Calculated properties

In2Ga2AlP5 (Imm2) | GGA-PBEsol | computed smallest direct gap 1.152 eV
MoHf3Se5Te3 (No. 156) | r2SCAN+rVV10 | formation energy -1.04 eV per atom
TlK2PO4 (No. 44) | mTASK (remark: doubtful) | hole mass (harmonic mean over directions) 1.464 m_e
Sn2ZnY (No. 129), -1% biaxial strain in the (001) plane | r2SCAN+SOC | density of states within about 0.2 eV of the Fermi level 0.368 states/eV per atom | energy relative to the unstrained cell 1.838 meV/atom | mean in-plane stress, positive in tension -1.295 GPa